Computed values

Formula & Space group & Theory & 589 nm refractive index with excitonic contributions included \\
\hline
AlZn2LiO4 & #121 & HSE06+BSE & 1.877 \\